DFT results

According to r²SCAN+rVV10, an S atom (in F4S, which has no bond to the surface; bonded to 4 F) of reacted SF6 (split into F4S (with no bond to the surface) and 2 × F (on Ti)) on TiN(111), with a full layer of NH in the places of the next N (coverage 1.08 per nm²) (remark: an idealized termination; other products may be lower) has a smallest bond length d(S–F) of 1.57 Å, a max. S-F bond distance of 1.78 Å and a z − z(top heavy atom of the adsorbate-free surface) of 3.8 Å.